DFT results

We ran B3LYP on Al₃Ta₃N₈ (space group Pm, #6) and found that its calculated minimum direct band gap is 3.970 eV.
We ran MACE-MPA-0+D3(BJ) (machine-learned potential) on alpha-KHF₂ (space group I4/mcm, #140) (uniaxial strain ∥ [110]: +1.5%) and found that its elastic strain energy is 0.600 meV per atom and its stress along the uniaxial loading direction (positive for tension) is 0.926 GPa.
We ran PBE+U on Li2Tl3VF9 (space group Pmc21) and found that its net magnetic moment μ is 0.07 Bohr magnetons per atom.
When Cs₂PdC₂ (space group P-3m1, #164) (at 2 GPa) is calculated with PET-OMat-S (machine-learned potential), the frequency of the lowest Γ-point optical mode (negative values denote imaginary frequencies) is 27.05 cm⁻¹.
When HfO₂ (space group P4₂/nmc, #137) (uniaxial strain ∥ [100]: +0.8%) is calculated with DFT (r2SCAN) (remark: without LO-TO splitting), the highest Γ-point phonon frequency is 675 cm⁻¹. In the lab, unstrained HfO2 (monoclinic, P21/c) shows a highest zone-centre phonon of 774 cm⁻¹ (highest Raman-active mode, Raman spectroscopy).
When A15 Nb3Pt (space group Pm-3n) (-3% biaxial strain in the (111) plane) is calculated with PET-OMAD-S (machine-learned potential), the elastic strain energy is 25.30 meV per atom and the mean in-plane stress (negative in compression) is -8.262 GPa.
We ran DFT-PBEsol on La₂MnSnO₆ (space group C2/m, #12) (uniaxial ε_[100] = +2%, ε_⊥ = 0) and found that its largest on-site spin moment is 3.981 μB, its elastic strain energy is 3.156 meV per atom and its stress along the uniaxial loading direction (positive for tension) is 3.885 GPa.
We ran DFT-PBEsol on AgAu2N (space group P4/mmm) (+0.5% biaxial strain in the (001) plane) and found that its average volume per atom is 19.1 Å³/atom.
When Mg2Cd2Zn3Te7 (space group R3m) is calculated with DFT-PBE, the calculated density is 4.919 g/cc, the average nearest-neighbor distance is 2.736 Å, the length of lattice vector a is 4.521 Å, the c is 77.95 Å and the average distance from the Te site to its 4 nearest neighbors is 2.775 Å.
When LiCaAlAs2 (space group Pmmm) is calculated with DFT-PBE, the calculated band gap is 0.00 eV.
We ran rev-vdW-DF2 on ScGaN2 (space group Pna21) (remark: doubtful: it includes the strain energy of another functional's geometry) and found that its formation energy per atom is -1.14 eV/atom.
We ran PBE0 on ordered Si₀.₅Ge₂.₅N₄ (space group I-4, #82) ((001)-plane biaxial strain: +0.75%) and found that its calculated minimum direct band gap is 4.378 eV.
We ran DFT (r2SCAN) on Pb₃ZrTi₂O₉ (space group Cmmm, #65) and found that its formation energy per atom is -2.61 eV/atom.
When BAl₂AsSb₂ (space group Cm, #8) is calculated with DFT-PBEsol (remark: without LO-TO splitting), the highest Γ-point phonon frequency is 583 cm⁻¹.
We ran DFT-PBE on Sr2PtO2S2 (space group Imm2) (-1% uniaxial strain along [001]) and found that its length of lattice vector a is 4.137 Å, its lattice constant b is 4.609 Å, its c is 14.02 Å, its calculated density is 5.796 g/cc, its average nearest-neighbor distance is 2.276 Å and its minimum first-shell distance around O is 2.035 Å.
We ran DFT-PBE on Cd₂AsI (space group R-3m, #166) and found that its formation energy per atom is -0.26 eV/atom.